DFT results

Compound	Case	Method	Remark	Result
bare RuAl(110)	Cl atom (in BCl2; bonded to B, and to Ru of the surface; one of 2 alike) of reacted BCl3 (split into BCl2 (on Ru) and Cl (on Al and Ru)), coverage 1.00 per nm²	r2SCAN+rVV10	other products may be lower	Cl–B bond length 1.87 Å; d(Cl–Ru_surf) 2.53 Å; vertical offset Δz from the highest non-H atom of the pre-adsorption surface 2.6 Å
OH-terminated SiO$_{2}$(101) (α-cristobalite, single silanols, 4.9 OH nm⁻²)	etch step (*O)3Si(OCH3) + HF(g) + H2O(g) → (*O)2SiF(OCH3) + *OH + H2O(g) (HF breaking the Si-O back bond, with H2O as the proton's relay), 1.63 nm² supercell	r2SCAN+rVV10	this method missed its lab check on barriers; a better way to the gas may need less	ΔE$_{overall}$ (maximum of later-state minus earlier-state energy, incl. desorption) 1.65 eV
N on O's site in amorphous In-Ga-Zn oxide (In:Ga:Zn = 4:1:1)	charge 0, with N bonded to In at 2.13 Å, In at 2.13 Å, In at 2.14 Å	DFT-r2SCAN	a learned potential made the glass	Bader charge on that N atom -1.15 e
gas-phase reaction ZnH(hmds) → Zn + SiMe3(NHSiMe3)	hmds: bis(trimethylsilyl)amido	transition-state theory on ωB97M(2)//PBE0-D3(BJ)	not checked against measurements	decadic logarithm of k∞ in s⁻¹ at a temperature of 200 °C -19.5; decadic logarithm of k∞ in s⁻¹ at a temperature of 300 °C -13.7; decadic logarithm of k∞ in s⁻¹ at a temperature of 400 °C -9.6
TaNI* dissociation into TaI* and N* on the N-terminated ε-TaN(10$\bar{1}$1) surface	-	RPBE//rev-vdW-DF2	the saddle has no imaginary mode on a rigid slab	intrinsic activation energy of the surface step, from the adsorbed reactant 1.53 eV
an isolated pair of neutral Ar and Ti atoms	lowest electronic state found, classical scattering by the repulsive part of the potential, by centre-of-mass energy	scalar-relativistic PBE0	not checked against measurements	σ$_{MT}$(E = 100 eV) 3.46 Å²; σ$_{MT}$(E = 300 eV) 1.96 Å²; σ$_{MT}$(E = 1000 eV) 0.941 Å²; σ$_{MT}$(E = 3000 eV) 0.421 Å²
a-Si$_{3}$N$_{4}$ with 4.3 NH$_{2}$/nm² and 4.3 NH/nm²	reaction N-H* + SiMe2(nOct)(NMe2) → N-SiMe2(nOct)* + HNMe2 (SiMe2(nOct)(NMe2) = (dimethylamino)dimethyl(octyl)silane), in-plane cell area 2.33 nm², pressure of the gas 10 Pa	transition-state theory on rev-vdW-DF2//r2SCAN+rVV10	this method missed its lab check on sticking probabilities; its edge-sharing tetrahedra may be unusually reactive; one patch of a glass that a learned potential made; the slab has a lower form	log10 of the net rate per site in s⁻¹ at 150 °C, for this reaction in the absence of competing ones -11.5; log10 of the net rate per site in s⁻¹ at 250 °C, for this reaction in the absence of competing ones -10.2; log10 of the net rate per site in s⁻¹ at 350 °C, for this reaction in the absence of competing ones -9.4; log10 of the net rate per site in s⁻¹ at 450 °C, for this reaction in the absence of competing ones -8.8
clean Cu(111)	C atom (bonded to H and 2 C; one of 5 alike) of intact adsorbed PhSH, coverage 1.14 × 10¹⁴ cm⁻²	RPBE ΔSCF on r2SCAN+rVV10 geometries	not checked against measurements	core-level C 1s binding-energy shift (relative to C bonded to H and 2 C in gaseous PhSH, 1.39 and 1.39 Å from its heavy neighbours, after adding the adsorbate-free surface's work function) -1.15 eV
H-containing amorphous SiOCN (11 at.% H, simulated as Si$_{40}$O$_{40}$N$_{18}$C$_{10}$H$_{14}$)	one CO molecule, at the bottleneck of one simulation cell, within a ring of 7 Si, 2 N and 5 O, centered 1.76 Å from the nearest atom of the unperturbed glass, shortest contact C···O 2.35 Å	transition-state theory on r2SCAN+rVV10	not checked against measurements; the glass is a bond-switching model; for the intact gas, which may also react with the glass; uncertain by an order of magnitude or more; a real film may be far more permeable	log10 P at 25 °C for that cell (dilute-gas permeability P in mol/(m·s·Pa)) -48.7; log10 P at 200 °C for that cell (dilute-gas permeability P in mol/(m·s·Pa)) -36.6; log10 P at 400 °C for that cell (dilute-gas permeability P in mol/(m·s·Pa)) -30.4
the gas-phase oxidative addition Rh(acac) + Si2H6 → Rh(SiH3)2(acac)	acac: acetylacetonate	collision theory for hard spheres 5 Å across	not checked against measurements; no saddle was found, and the real rate may be far lower; needs a change of spin, so may be far slower; may be far slower at low pressure	common logarithm of an upper bound on the second-order rate constant in cm³/molecule/s (100 °C, triplet reaction path, infinite-pressure limit) -9.5; common logarithm of an upper bound on the second-order rate constant in cm³/molecule/s (200 °C, triplet reaction path, infinite-pressure limit) -9.4; common logarithm of an upper bound on the second-order rate constant in cm³/molecule/s (300 °C, triplet reaction path, infinite-pressure limit) -9.4; common logarithm of an upper bound on the second-order rate constant in cm³/molecule/s (400 °C, triplet reaction path, infinite-pressure limit) -9.4
free-standing defect-free graphene with one Cu adatom, at 2% biaxial tensile strain	saddle-point geometry for through-sheet diffusion	r2SCAN+rVV10	-	out-of-plane distance from the centre plane of the sheet 0.37 Å; net atomic charge of Cu from Bader analysis 0.71 e; shortest Cu-C distance 1.85 Å; deformation energy of the sheet 12.37 eV
the aqueous cleavage of the Si-Ge bond of Si(OSiH3)2(GeH3)-GeH3 (a cluster model of SiGe under its native oxide) by water	3 further explicit waters, in pure water, direct path with no adduct	r2SCAN-D4/SMD//B3LYP-D4	this method missed its lab check	G(reactant complex) − G(separated reactants) at 25 °C 22.9 kJ/mol; free energy of activation for the first step (Si–O bond formation with Si–Ge bond scission and H transfer) measured from the separated reactants at 25 °C 69.6 kJ/mol; ΔG(separated reactants → intermediate) at 25 °C, with the bond cleaved and a new substituent on the central atom 37.1 kJ/mol; ΔG of the product complex vs. separated reactants (25 °C) -83.2 kJ/mol
the gas-phase oxidative addition Rh(hfac)(CO) + SiH4 → RhH(SiH3)(hfac)(CO)	hfac: hexafluoroacetylacetonate	r2SCAN-D4//ωB97X-D3(BJ)	the same calculation in ωB97M-V missed its lab check on transition metals' reaction enthalpies	ΔH$_{r}$(T = 298 K) -186.5 kJ/mol
cleavage of the Mo–O bond by HF in water for the MoO$_{2}$(OH)-OMoO$_{2}$OH cluster model of MoO$_{3}$	extra explicit waters: 3, etchant: 1 M, path: new group binds to the metal first	PBE0-D3(BJ)/SMD//B3LYP-D4	this method missed its lab check; the change with temperature is unreliable; the metal has fewer neighbors than in many solids, so may react far more easily than its film; the metal may hold too few waters; ωB97M-V's barriers on metals are below measured ones; forms with a further bridge, which can be much lower, were left out	log10 k (Eyring, per bond, k in s⁻¹, 80 °C, 1 M etchant) 6.4
otherwise H-covered Si0.75Ge0.25(001)-2×1	reaction SiH2Cl2(g) → SiH2Cl* + Cl* (dissociative adsorption) at the two atoms of one dimer (bare Si and bare Si), 2.41 nm² cell	r2SCAN+rVV10	this method missed its lab check on barriers; one random arrangement of the alloy	ΔE‡ (from the adsorbed state) 0.05 eV; energy of the transition state above the separated reactants -0.32 eV; activation energy of the reverse reaction 2.07 eV; overall activation energy, largest rise from any state to a later one 0.05 eV
electron ionization of gaseous NbS with loss of a neutral sulfur atom to leave Nb⁺ + 2e⁻	-	CCSD(T)//ωB97X-D3(BJ)	not checked against measurements; a large triples correction; an atom's spin-orbit lowering may be too small	thermochemical onset at 0 K 12.24 eV
HCN* → CH* + N* on Rh(111)	-	rev-vdW-DF2	-	C-N separation at the saddle point for the dissociating bond 1.80 Å; abs(ν$_{imag}$) at the TS, rigid slab 388 cm^-1; net atomic Bader charges summed over the adsorbate in the transition state -0.77 e; zero-point energy contribution to the forward activation barrier -0.05 eV
polar orthorhombic (Pca21) HfO$_{2}$ with Y on 6.25% of the cation sites and Nb on 6.25% of the cation sites	(001) film, biaxial strain ε = +2%, one quasi-random cation arrangement in a Hf$_{28}$Y$_{2}$Nb$_{2}$O$_{64}$ cell	r2SCAN+rVV10	not checked against measurements	a lattice parameter 5.345 Å; b 5.131 Å; c-axis length 5.000 Å
gaseous SeCl(NMe2)⁺	doublet, cation of: chloro(dimethylamido)selenium	ωB97X-D3(BJ)	-	zero point energy (ZPE) 2.285 eV
(111) surface of silicon with every outermost atom terminated by a single hydrogen atom	etch step (*Si)GeH2F + H(g) → *Si• + GeH3F(g) (H• breaking the last Ge-Si back bond, from the Ge side), 1.15 nm² supercell	rev-vdW-DF2//r2SCAN+rVV10	not checked against measurements	binding energy of the reactant to the surface (negative if bound) -0.04 eV; E(separated products) − E(separated reactants) -0.87 eV; E(adsorbed products) − E(separated reactants) -1.12 eV; desorption energy of the gas-phase product 0.25 eV
TiO$_{2}$ (anatase, (101) surface, no adsorbates)	ordered monolayer of the carboxylic acid C11H5F17O2 (R-COOH → RCOO* + H*, R = 1H,1H,2H,2H-perfluorodecyl, H* on a surface anion)	optB88-vdW on rev-vdW-DF2 geometries	this kind of calculation missed its lab check	surface density that minimises the energy per adsorbed molecule (2.07, 2.58 and 3.45 compared) 2.58 molecules/nm²
gaseous RuBr2(CO)4	name: dibromotetracarbonylruthenium	ωB97X-D3(BJ)	-	Hirshfeld charge on Ru 0.29 e; Hirshfeld charge per Br atom -0.27 e; lowest carbonyl ligand Hirshfeld charge q(CO) 0.04 e; most positive carbonyl ligand charge (Hirshfeld) 0.09 e
surface reaction CH$_{3}$NH(a) → CH$_{3}$(a) + NH(a) over Si-terminated PtSi(011) (axes b < a < c)	-	rev-vdW-DF2	-	C-N separation at the saddle point for the dissociating bond 2.36 Å; abs(ν$_{imag}$) at the TS, rigid slab 522 cm^-1; net atomic Bader charges summed over the adsorbate in the transition state -0.91 e; zero-point energy contribution to the forward activation barrier -0.13 eV
gas-phase reaction CF3CHO → CF3CO + H	-	PBE0-D3(BJ)	not checked against measurements	ΔH$_{r}$(T = 298 K) 373.4 kJ/mol; entropy change of the reaction at 298 K and 1 bar 119 J/(mol K)